DFT results

Q: What does r²SCAN give for RbNa2LuF6 (space group P42/n)?
A: The volume is 15.5 Å³/atom.

Q: What does r²SCAN give for KBeVO4 (space group I-4)?
A: The volume is 15.0 Å³/atom.

Q: What does r²SCAN+rVV10 give for SrB6O10 (strontium hexaborate) (space group Cm)?
A: The volume is 14.4 Å³/atom.

Task: estimate the PBE result for HfTeCl2 (space group Immm).
Answer: volume 33.3 Å³/atom